Relaxed structures from a DFT study of Mn substituting for Si at the Σ5 (210)[001] symmetric tilt grain boundary in fluorite NiSi2

They can include metastable forms and reference structures, such as a clean host or a free molecule. Learned potentials proposed many of the starting structures, and made any amorphous part.

A slab (MnNi84Si167, net moment 4.2 μB), relaxed in r2SCAN with the first 42 atoms held:
252
Lattice="10.7722 0 0 5.3861 12.0437 0 0 0 38.74" pbc="T T F"
Si 4.012 5.509 17.195
Si 6.872 5.541 17.186
Si 9.374 5.605 17.165
Si 12.158 5.59 17.237
Si 12.091 11.531 17.195
Si 6.681 11.626 17.165
Si 9.465 11.612 17.237
Si 14.951 11.562 17.186
Ni 5.518 3.776 17.561
Ni 10.69 3.77 17.592
Ni 7.997 9.792 17.592
Ni 13.597 9.798 17.561
Si 9.658 1.778 18.172
Si 6.965 7.8 18.172
Si 6.601 1.78 18.279
Si 3.908 7.803 18.279
Si 2.777 2.06 18.673
Si 10.856 8.082 18.673
Si 12.164 4.05 19.293
Si 4.039 4.059 19.288
Ni 2.717 5.968 19.281
Si 9.471 10.072 19.293
Si 12.118 10.081 19.288
Ni 10.796 11.989 19.281
Si 9.286 4.133 19.361
Si 6.593 10.155 19.361
Si 6.804 3.947 19.474
Si 14.883 9.969 19.474
Ni 10.624 0.05 19.753
Ni 7.931 6.073 19.753
Si 1.223 1.742 20.458
Si 4.324 1.721 20.476
Ni 6.716 1.801 20.549
Si 9.167 1.834 20.487
Si 12.403 7.743 20.476
Ni 4.023 7.823 20.549
Si 9.302 7.764 20.458
Si 6.474 7.856 20.487
Ni 10.736 3.636 21.116
Ni 8.043 9.658 21.116
Ni 5.267 3.76 21.173
Ni 13.346 9.782 21.173
Si 6.665 7.733 6.445
Si 9.892 1.579 6.618
Si 9.01 8.204 6.795
Ni 8.049 6.048 7.116
Si 11.55 3.148 7.279
Ni 5.376 11.49 7.278
Si 7.248 10.135 7.421
Si 6.7 4.169 7.534
Si 9.327 4.17 7.455
Si 14.394 10.112 7.516
Si 4.297 4.059 7.584
Si 12.002 10.246 7.697
Ni 9.557 10.252 7.69
Ni 2.199 4.72 7.816
Ni 8.092 2.32 8.133
Ni 5.415 8.76 8.07
Ni 2.832 2.336 8.193
Ni 10.82 8.315 8.253
Mn 3.964 6.603 8.397
Si 4.101 0.447 8.555
Si 6.683 0.556 8.616
Si 1.402 0.564 8.658
Si 9.524 6.51 8.734
Si 12.17 6.593 8.692
Si 6.607 6.701 8.734
Si 9.412 0.492 8.79
Ni 10.851 4.666 9.306
Ni 5.484 4.827 9.482
Ni 8.118 10.842 9.539
Ni 13.39 10.85 9.537
Si 1.421 2.929 9.906
Si 9.44 2.948 9.89
Si 4.094 3.032 9.939
Si 6.786 2.993 9.889
Si 6.764 9.047 9.906
Si 14.779 9 9.859
Si 9.453 9.055 9.918
Si 12.116 9.008 9.993
Ni 5.408 1.21 10.517
Ni 8.117 7.198 10.518
Ni 10.787 1.17 10.582
Ni 13.452 7.234 10.588
Si 4.046 5.447 11.111
Si 9.487 5.383 11.073
Si 12.146 5.408 11.088
Si 6.784 5.431 11.184
Si 6.745 11.445 11.161
Si 14.817 11.428 11.178
Si 9.469 11.487 11.184
Si 12.086 11.476 11.216
Ni 8.131 3.608 11.74
Ni 5.396 9.616 11.73
Ni 2.706 3.62 11.784
Ni 10.775 9.655 11.826
Si 1.356 1.827 12.34
Si 4.062 1.814 12.299
Si 6.759 1.814 12.295
Si 9.454 1.809 12.335
Si 4.05 7.824 12.312
Si 6.749 7.824 12.293
Si 9.426 7.848 12.314
Si 12.135 7.843 12.345
Ni 10.788 6.047 12.911
Ni 2.714 0.045 12.975
Ni 8.089 0.03 12.984
Ni 5.393 6.044 12.959
Si 6.754 4.25 13.505
Si 9.459 4.258 13.52
Si 6.754 10.28 13.507
Si 14.82 10.259 13.516
Si 4.05 4.253 13.561
Si 12.132 4.256 13.564
Si 9.423 10.277 13.588
Si 12.134 10.262 13.597
Ni 5.415 2.426 14.068
Ni 10.78 2.449 14.116
Ni 13.495 8.447 14.11
Ni 8.065 8.458 14.091
Si 9.428 0.662 14.747
Si 4.068 6.665 14.749
Si 6.724 6.675 14.739
Si 9.451 6.699 14.726
Si 6.753 0.647 14.758
Si 1.376 0.688 14.759
Si 4.043 0.678 14.781
Si 12.115 6.686 14.755
Ni 8.093 4.9 15.275
Ni 5.403 10.921 15.27
Ni 2.703 4.899 15.366
Ni 10.777 10.919 15.377
Si 4.082 3.059 15.932
Si 6.77 3.055 15.855
Si 9.42 3.098 15.862
Si 4.085 9.075 15.868
Si 6.725 9.114 15.856
Si 9.404 9.102 15.948
Si 12.109 3.089 15.958
Si 12.158 9.078 15.952
Ni 10.765 7.322 16.539
Ni 2.692 1.307 16.558
Ni 8.094 1.273 16.567
Ni 5.404 7.289 16.568
Si 12.157 5.448 21.507
Si 4.002 5.647 21.487
Si 9.464 11.471 21.508
Si 12.081 11.669 21.487
Si 9.384 5.471 21.585
Si 6.691 11.494 21.585
Si 6.712 5.463 21.666
Si 14.791 11.485 21.665
Ni 2.716 1.216 22.197
Ni 10.795 7.237 22.195
Ni 8.157 1.229 22.425
Ni 5.464 7.25 22.425
Si 1.356 3.011 22.843
Si 6.722 3.005 22.782
Si 9.435 9.033 22.842
Si 14.801 9.026 22.782
Si 4.016 3.033 22.876
Si 9.464 3.026 22.934
Si 6.77 9.048 22.934
Si 12.095 9.055 22.877
Ni 8.105 4.832 23.442
Ni 2.672 4.867 23.364
Ni 5.411 10.853 23.442
Ni 10.752 10.889 23.364
Si 1.389 0.596 24.016
Si 4.038 0.62 24.006
Si 9.468 6.618 24.016
Si 12.117 6.642 24.006
Si 6.737 0.591 24.079
Si 9.473 0.592 24.109
Si 4.044 6.613 24.078
Si 6.78 6.613 24.109
Ni 5.387 2.395 24.643
Ni 13.466 8.416 24.643
Ni 10.851 2.389 24.691
Ni 8.158 8.411 24.69
Si 4.049 4.213 25.195
Si 6.74 4.181 25.232
Si 9.461 4.192 25.241
Si 12.161 4.219 25.221
Si 6.768 10.213 25.241
Si 9.468 10.241 25.221
Si 12.128 10.235 25.195
Si 14.819 10.203 25.232
Ni 10.803 6.005 25.789
Ni 8.11 12.026 25.79
Ni 5.393 5.979 25.869
Ni 13.472 12.001 25.869
Si 4.072 1.769 26.445
Si 12.152 7.791 26.445
Si 1.395 1.757 26.468
Si 6.737 1.777 26.458
Si 9.444 1.756 26.452
Si 4.044 7.798 26.458
Si 6.751 7.778 26.452
Si 9.474 7.779 26.468
Ni 2.746 3.577 27.003
Ni 8.096 3.551 27.009
Ni 5.403 9.572 27.009
Ni 10.826 9.599 27.003
Si 9.424 5.381 27.587
Si 12.163 5.386 27.581
Si 6.731 11.403 27.587
Si 9.47 11.408 27.581
Si 6.749 5.34 27.677
Si 4.069 5.363 27.678
Si 12.148 11.385 27.678
Si 14.828 11.361 27.677
Ni 10.785 1.12 28.191
Ni 5.409 1.159 28.22
Ni 8.092 7.142 28.191
Ni 13.488 7.181 28.22
Si 1.337 2.936 28.802
Si 9.416 8.958 28.802
Si 4.051 2.944 28.889
Si 9.452 2.913 28.852
Si 6.758 8.935 28.852
Si 12.131 8.966 28.889
Si 6.771 2.967 28.96
Si 4.078 8.989 28.96
Ni 10.788 4.752 29.22
Ni 8.095 10.773 29.221
Ni 5.402 4.742 29.411
Ni 13.482 10.764 29.411
Si 3.985 0.49 29.995
Si 6.826 0.529 30.021
Si 12.064 6.512 29.995
Si 4.133 6.551 30.021
Si 9.499 0.491 30.105
Si 6.806 6.513 30.105
Si 1.239 0.382 30.211
Si 9.318 6.404 30.211
Ni 2.582 2.253 30.549
Ni 10.661 8.275 30.549
Ni 8.193 2.323 30.626
Ni 5.5 8.345 30.626
Si 9.597 4.1 31.179
Si 12.043 4.114 31.16
Si 6.904 10.122 31.179
Si 9.35 10.136 31.161
Si 4.048 4.04 31.253
Si 12.127 10.062 31.254
Ni 2.701 5.903 31.626
Ni 10.78 11.925 31.626
Si 6.529 1.871 32.074
Si 3.835 7.893 32.074
Si 4.156 1.775 32.237
Si 12.235 7.796 32.237

A slab (MnNi84Si167, net moment 3.9 μB), relaxed in r2SCAN with the first 42 atoms held:
252
Lattice="10.7722 0 0 5.3861 12.0437 0 0 0 38.74" pbc="T T F"
Si 4.012 5.509 17.195
Si 6.872 5.541 17.186
Si 9.374 5.605 17.165
Si 12.158 5.59 17.237
Si 12.091 11.531 17.195
Si 6.681 11.626 17.165
Si 9.465 11.612 17.237
Si 14.951 11.562 17.186
Ni 5.518 3.776 17.561
Ni 10.69 3.77 17.592
Ni 7.997 9.792 17.592
Ni 13.597 9.798 17.561
Si 9.658 1.778 18.172
Si 6.965 7.8 18.172
Si 6.601 1.78 18.279
Si 3.908 7.803 18.279
Si 2.777 2.06 18.673
Si 10.856 8.082 18.673
Si 12.164 4.05 19.293
Si 4.039 4.059 19.288
Ni 2.717 5.968 19.281
Si 9.471 10.072 19.293
Si 12.118 10.081 19.288
Ni 10.796 11.989 19.281
Si 9.286 4.133 19.361
Si 6.593 10.155 19.361
Si 6.804 3.947 19.474
Si 14.883 9.969 19.474
Ni 10.624 0.05 19.753
Ni 7.931 6.073 19.753
Si 1.223 1.742 20.458
Si 4.324 1.721 20.476
Ni 6.716 1.801 20.549
Si 9.167 1.834 20.487
Si 12.403 7.743 20.476
Ni 4.023 7.823 20.549
Si 9.302 7.764 20.458
Si 6.474 7.856 20.487
Ni 10.736 3.636 21.116
Ni 8.043 9.658 21.116
Ni 5.267 3.76 21.173
Ni 13.346 9.782 21.173
Si 9.517 1.739 6.508
Si 6.827 7.762 6.509
Si 1.12 2.019 6.764
Si 9.203 8.038 6.762
Ni 8.139 5.954 7.137
Ni 5.445 11.977 7.137
Si 9.7 4.136 7.478
Si 6.624 4.197 7.548
Si 7.005 10.16 7.479
Si 14.704 10.219 7.549
Si 4.1 4.179 7.631
Si 12.18 10.2 7.63
Ni 12.176 4.112 7.699
Ni 9.48 10.132 7.698
Ni 8.036 2.372 8.143
Ni 5.344 8.393 8.143
Ni 2.887 2.254 8.203
Ni 10.967 8.276 8.202
Si 4.14 0.37 8.549
Si 12.22 6.392 8.55
Si 6.698 0.512 8.589
Si 4.005 6.534 8.59
Si 1.442 0.542 8.798
Si 9.408 0.559 8.765
Si 6.716 6.58 8.764
Si 9.521 6.564 8.798
Ni 5.394 4.84 9.513
Ni 10.763 4.783 9.516
Ni 8.069 10.804 9.516
Ni 13.473 10.862 9.513
Si 1.41 3.007 9.841
Si 9.489 9.029 9.841
Si 6.738 3.008 9.899
Si 9.412 2.985 9.894
Si 4.045 9.029 9.899
Si 6.719 9.006 9.894
Si 4.094 2.992 9.952
Si 12.173 9.014 9.952
Ni 5.423 1.169 10.507
Ni 13.502 7.191 10.507
Ni 10.793 1.211 10.558
Ni 8.1 7.232 10.558
Si 4.044 5.434 11.185
Si 6.761 5.443 11.184
Si 9.428 5.427 11.175
Si 12.161 5.43 11.155
Si 6.735 11.449 11.175
Si 9.468 11.452 11.155
Si 12.124 11.456 11.184
Si 14.84 11.465 11.184
Ni 8.085 3.613 11.747
Ni 5.392 9.634 11.747
Ni 2.723 3.622 11.785
Ni 10.802 9.643 11.784
Si 1.362 1.84 12.322
Si 4.072 1.803 12.291
Si 6.748 1.801 12.296
Si 9.443 1.827 12.323
Si 4.055 7.823 12.296
Si 6.75 7.849 12.322
Si 12.151 7.825 12.291
Si 9.442 7.862 12.322
Ni 2.72 0.043 12.958
Ni 8.093 0.036 12.977
Ni 5.4 6.059 12.977
Ni 10.799 6.064 12.958
Si 6.737 4.249 13.523
Si 9.454 4.261 13.517
Si 6.761 10.283 13.517
Si 14.816 10.271 13.523
Si 4.058 4.248 13.581
Si 12.137 4.256 13.566
Si 9.443 10.277 13.565
Si 12.137 10.27 13.581
Ni 5.41 2.419 14.076
Ni 10.777 2.452 14.103
Ni 13.489 8.441 14.076
Ni 8.084 8.474 14.102
Si 1.378 0.691 14.747
Si 9.43 0.666 14.745
Si 6.737 6.688 14.745
Si 9.457 6.713 14.747
Si 6.757 0.647 14.755
Si 4.04 0.673 14.778
Si 4.064 6.668 14.756
Si 12.119 6.694 14.778
Ni 8.097 4.904 15.271
Ni 5.405 10.925 15.271
Ni 2.703 4.898 15.37
Ni 10.781 10.92 15.369
Si 4.08 3.054 15.94
Si 6.773 3.056 15.856
Si 9.421 3.098 15.859
Si 4.08 9.078 15.857
Si 6.729 9.12 15.859
Si 12.159 9.076 15.94
Si 12.106 3.088 15.956
Si 9.412 9.11 15.955
Ni 2.688 1.306 16.555
Ni 8.096 1.273 16.565
Ni 5.403 7.295 16.566
Ni 10.767 7.327 16.555
Si 12.157 5.449 21.508
Si 3.998 5.645 21.482
Si 9.457 11.474 21.502
Si 12.081 11.672 21.483
Si 9.382 5.471 21.584
Si 6.691 11.493 21.585
Si 6.716 5.461 21.667
Si 14.791 11.486 21.665
Ni 2.712 1.218 22.199
Ni 10.794 7.235 22.197
Ni 8.161 1.233 22.417
Ni 5.462 7.243 22.424
Si 6.721 3.004 22.784
Si 9.433 9.031 22.839
Si 14.803 9.024 22.776
Si 1.35 3.009 22.853
Si 4.014 3.034 22.877
Si 9.469 3.022 22.944
Si 6.765 9.046 22.927
Si 12.093 9.053 22.872
Ni 10.748 10.893 23.347
Ni 8.11 4.827 23.444
Ni 2.67 4.866 23.367
Ni 5.413 10.855 23.44
Si 1.387 0.598 24.022
Si 4.033 0.618 24.009
Si 9.47 6.614 24.019
Si 12.116 6.641 24.012
Si 6.731 0.596 24.059
Si 9.475 0.596 24.1
Si 4.046 6.605 24.081
Si 6.777 6.602 24.109
Ni 5.383 2.39 24.642
Ni 13.47 8.416 24.635
Ni 10.846 2.384 24.721
Ni 8.149 8.405 24.678
Si 4.045 4.207 25.205
Si 6.741 4.172 25.233
Si 12.162 4.22 25.227
Si 6.77 10.211 25.235
Si 9.459 10.24 25.199
Si 12.126 10.238 25.175
Si 14.812 10.208 25.219
Si 9.459 4.195 25.252
Ni 10.806 6.006 25.804
Ni 8.109 12.025 25.798
Ni 13.464 12.012 25.838
Ni 5.397 5.961 25.881
Si 4.073 1.771 26.449
Si 4.045 7.777 26.435
Si 6.754 7.771 26.441
Si 12.156 7.798 26.445
Si 1.386 1.744 26.499
Si 9.444 1.739 26.482
Si 6.734 1.779 26.46
Si 9.465 7.781 26.458
Ni 8.092 3.546 27.016
Ni 2.742 3.574 27.015
Ni 5.4 9.567 27.001
Ni 10.812 9.602 26.955
Si 9.412 5.377 27.589
Si 12.165 5.385 27.589
Si 6.738 11.388 27.588
Si 9.491 11.411 27.573
Si 12.126 11.393 27.642
Si 14.819 11.368 27.625
Si 6.743 5.335 27.701
Si 4.074 5.369 27.715
Ni 5.417 1.17 28.237
Ni 8.089 7.142 28.186
Ni 13.492 7.169 28.212
Ni 10.776 1.08 28.255
Si 12.081 2.947 28.793
Si 6.791 8.944 28.822
Si 9.455 8.942 28.793
Si 9.454 2.932 28.855
Si 4.052 2.961 28.902
Si 4.064 8.952 28.879
Si 12.105 8.96 28.87
Si 6.764 2.973 28.977
Ni 10.776 4.771 29.232
Ni 8.133 10.75 29.207
Ni 13.476 10.736 29.31
Ni 5.395 4.772 29.448
Si 3.938 0.531 29.962
Si 12.087 6.497 29.982
Si 6.826 0.464 30.073
Si 4.103 6.648 30.143
Si 6.781 6.577 30.109
Si 1.302 0.363 30.207
Si 9.492 0.419 30.218
Si 9.305 6.43 30.237
Ni 2.539 2.268 30.524
Ni 10.704 8.254 30.547
Ni 8.202 2.299 30.619
Ni 5.501 8.493 30.582
Si 9.561 4.107 31.177
Si 12.015 4.093 31.175
Si 14.726 10.117 31.197
Si 6.994 10.162 31.2
Si 9.449 10.173 31.165
Si 4.031 4.015 31.269
Mn 12.154 10.108 31.465
Ni 5.279 0.061 31.634
Ni 2.65 5.811 31.642
Si 6.456 1.996 32.022
Si 12.341 7.683 32.136
Si 4.06 1.835 32.294

A slab (MnNi84Si167, net moment 4.1 μB), relaxed in r2SCAN with the first 42 atoms held:
252
Lattice="10.7722 0 0 5.3861 12.0437 0 0 0 38.74" pbc="T T F"
Si 4.012 5.509 17.195
Si 6.872 5.541 17.186
Si 9.374 5.605 17.165
Si 12.158 5.59 17.237
Si 12.091 11.531 17.195
Si 6.681 11.626 17.165
Si 9.465 11.612 17.237
Si 14.951 11.562 17.186
Ni 5.518 3.776 17.561
Ni 10.69 3.77 17.592
Ni 7.997 9.792 17.592
Ni 13.597 9.798 17.561
Si 9.658 1.778 18.172
Si 6.965 7.8 18.172
Si 6.601 1.78 18.279
Si 3.908 7.803 18.279
Si 2.777 2.06 18.673
Si 10.856 8.082 18.673
Si 12.164 4.05 19.293
Si 4.039 4.059 19.288
Ni 2.717 5.968 19.281
Si 9.471 10.072 19.293
Si 12.118 10.081 19.288
Ni 10.796 11.989 19.281
Si 9.286 4.133 19.361
Si 6.593 10.155 19.361
Si 6.804 3.947 19.474
Si 14.883 9.969 19.474
Ni 10.624 0.05 19.753
Ni 7.931 6.073 19.753
Si 1.223 1.742 20.458
Si 4.324 1.721 20.476
Ni 6.716 1.801 20.549
Si 9.167 1.834 20.487
Si 12.403 7.743 20.476
Ni 4.023 7.823 20.549
Si 9.302 7.764 20.458
Si 6.474 7.856 20.487
Ni 10.736 3.636 21.116
Ni 8.043 9.658 21.116
Ni 5.267 3.76 21.173
Ni 13.346 9.782 21.173
Si 9.375 1.764 6.461
Si 9.577 7.593 6.47
Si 11.731 2.193 6.8
Si 7.264 8.025 6.838
Ni 8.286 5.798 7.021
Ni 10.744 0.079 7.091
Si 9.81 4.054 7.434
Ni 8.889 9.565 7.469
Si 6.738 10.332 7.497
Si 14.727 10.286 7.542
Si 6.561 4.198 7.602
Si 12.267 10.176 7.584
Si 4.046 4.164 7.678
Ni 12.297 4.224 7.708
Ni 10.959 8.318 8.142
Ni 5.34 8.52 8.112
Ni 2.807 2.27 8.209
Ni 7.947 2.353 8.15
Si 6.613 0.467 8.512
Si 4.113 0.483 8.637
Si 12.244 6.455 8.562
Mn 6.713 6.536 8.714
Si 4.048 6.59 8.674
Si 1.395 0.57 8.76
Si 9.35 0.596 8.769
Si 9.461 6.586 8.796
Ni 8.089 10.832 9.42
Ni 10.767 4.796 9.482
Ni 13.462 10.87 9.514
Ni 5.297 4.771 9.558
Si 9.466 9.023 9.767
Si 1.397 3.031 9.871
Si 6.705 3.013 9.921
Si 9.39 2.995 9.87
Si 6.753 8.984 9.88
Si 12.139 9.028 9.93
Si 14.813 9.039 9.898
Si 4.049 2.929 9.967
Ni 5.425 1.161 10.549
Ni 10.783 1.214 10.544
Ni 13.472 7.218 10.526
Ni 8.151 7.255 10.629
Si 6.758 5.458 11.142
Si 6.744 11.437 11.125
Si 9.451 11.437 11.125
Si 4.005 5.448 11.211
Si 9.445 5.43 11.169
Si 12.145 5.435 11.153
Si 12.121 11.451 11.194
Si 14.833 11.465 11.178
Ni 8.097 3.619 11.739
Ni 5.399 9.639 11.738
Ni 2.703 3.612 11.805
Ni 10.783 9.651 11.778
Si 1.341 1.83 12.32
Si 4.064 1.8 12.315
Si 6.76 1.804 12.305
Si 9.44 1.829 12.316
Si 4.055 7.838 12.292
Si 12.131 7.838 12.297
Si 6.756 7.852 12.332
Si 9.459 7.866 12.357
Ni 2.705 0.036 12.936
Ni 8.098 0.034 12.985
Ni 5.394 6.065 12.973
Ni 10.813 6.055 12.973
Si 6.738 4.259 13.502
Si 9.455 4.262 13.516
Si 6.757 10.277 13.51
Si 14.823 10.27 13.519
Si 4.055 4.248 13.584
Si 12.132 4.247 13.583
Si 9.434 10.279 13.562
Si 12.133 10.272 13.572
Ni 5.416 2.425 14.08
Ni 10.767 2.444 14.107
Ni 13.487 8.447 14.075
Ni 8.083 8.479 14.124
Si 1.374 0.684 14.741
Si 6.733 6.69 14.741
Si 9.457 6.712 14.747
Si 6.759 0.65 14.757
Si 4.037 0.672 14.762
Si 9.427 0.66 14.75
Si 4.061 6.67 14.753
Si 12.127 6.694 14.783
Ni 8.093 4.905 15.267
Ni 5.405 10.922 15.274
Ni 2.706 4.895 15.378
Ni 10.781 10.924 15.363
Si 4.083 3.053 15.941
Si 6.773 3.059 15.855
Si 9.416 3.099 15.86
Si 4.079 9.078 15.855
Si 6.726 9.12 15.865
Si 12.157 9.08 15.938
Si 12.103 3.085 15.955
Si 9.415 9.115 15.961
Ni 2.69 1.303 16.547
Ni 8.095 1.273 16.57
Ni 5.4 7.294 16.566
Ni 10.768 7.328 16.555
Si 12.157 5.449 21.507
Si 4.002 5.647 21.488
Si 9.464 11.47 21.507
Si 12.081 11.669 21.488
Si 9.384 5.471 21.585
Si 6.691 11.493 21.585
Si 6.712 5.463 21.666
Si 14.791 11.485 21.666
Ni 2.716 1.215 22.196
Ni 10.795 7.237 22.196
Ni 8.157 1.229 22.425
Ni 5.464 7.25 22.425
Si 1.356 3.011 22.843
Si 6.722 3.005 22.782
Si 9.435 9.033 22.843
Si 14.801 9.027 22.782
Si 4.016 3.033 22.876
Si 9.463 3.026 22.934
Si 6.771 9.048 22.934
Si 12.095 9.054 22.877
Ni 8.104 4.831 23.442
Ni 2.672 4.867 23.364
Ni 5.412 10.853 23.442
Ni 10.752 10.889 23.364
Si 1.389 0.596 24.016
Si 4.038 0.62 24.006
Si 9.468 6.618 24.016
Si 12.117 6.641 24.006
Si 6.737 0.591 24.078
Si 9.473 0.591 24.11
Si 4.043 6.613 24.079
Si 6.78 6.613 24.109
Ni 5.387 2.395 24.643
Ni 13.466 8.416 24.643
Ni 10.85 2.389 24.691
Ni 8.158 8.41 24.691
Si 4.048 4.213 25.195
Si 6.739 4.181 25.232
Si 9.46 4.191 25.241
Si 12.161 4.219 25.221
Si 6.768 10.213 25.241
Si 9.468 10.241 25.221
Si 12.128 10.235 25.195
Si 14.819 10.203 25.232
Ni 10.803 6.004 25.79
Ni 8.11 12.026 25.789
Ni 5.393 5.978 25.869
Ni 13.472 12 25.869
Si 4.072 1.769 26.445
Si 12.151 7.791 26.445
Si 1.395 1.757 26.468
Si 6.737 1.776 26.458
Si 9.444 1.756 26.452
Si 4.044 7.798 26.458
Si 6.751 7.778 26.452
Si 9.474 7.779 26.468
Ni 2.746 3.577 27.003
Ni 8.096 3.55 27.009
Ni 5.403 9.572 27.009
Ni 10.825 9.598 27.004
Si 9.424 5.381 27.587
Si 12.163 5.386 27.581
Si 6.731 11.403 27.587
Si 9.47 11.408 27.581
Si 6.749 5.339 27.678
Si 4.069 5.362 27.678
Si 12.148 11.384 27.678
Si 14.828 11.361 27.678
Ni 10.785 1.12 28.191
Ni 5.409 1.159 28.22
Ni 8.092 7.142 28.191
Ni 13.488 7.181 28.22
Si 1.337 2.936 28.802
Si 9.416 8.958 28.802
Si 4.051 2.943 28.889
Si 9.451 2.912 28.853
Si 6.758 8.934 28.852
Si 12.13 8.965 28.889
Si 6.77 2.966 28.96
Si 4.077 8.989 28.96
Ni 10.788 4.751 29.221
Ni 8.095 10.773 29.221
Ni 5.402 4.742 29.411
Ni 13.481 10.764 29.411
Si 3.985 0.49 29.996
Si 6.825 0.529 30.021
Si 12.064 6.511 29.995
Si 4.133 6.551 30.021
Si 9.498 0.49 30.105
Si 6.805 6.512 30.105
Si 1.238 0.382 30.211
Si 9.318 6.404 30.212
Ni 2.581 2.253 30.549
Ni 10.661 8.274 30.549
Ni 8.193 2.323 30.626
Ni 5.5 8.345 30.626
Si 9.597 4.099 31.179
Si 12.043 4.114 31.161
Si 6.904 10.121 31.179
Si 9.35 10.136 31.161
Si 4.048 4.039 31.254
Si 12.127 10.061 31.254
Ni 2.701 5.903 31.625
Ni 10.779 11.924 31.626
Si 6.528 1.872 32.074
Si 3.836 7.893 32.074
Si 4.156 1.774 32.237
Si 12.235 7.796 32.236
